DFT results

- hydroxylated wurtzite ZnO(0001), with 5.6 bridging OH per nm², surface Zn atom (bonded to 3 O, and to N of the adsorbate; 1.2 Å below the adsorbate-free surface's top heavy atom; one of 2 alike) beside the adsorbed product of the step O-H* + Sn(tBu)(NMe2)3 → O-Sn(tBu)(NMe2)2* + HNMe2, coverage 0.92 per nm²: r2SCAN ΔSCF on r2SCAN+rVV10 geometries (remark: its lab check passed, but had no case like this; the slab has an unscreened polarization field; the slab's own field lowers the top's lines by roughly 0.2 eV against the substrate's; the product may have lower forms) Zn 2p3/2 CLS relative to the substrate component 0.09 eV, Zn 2p3/2 core-level shift excluding final-state screening, relative to the same line of the substrate 0.14 eV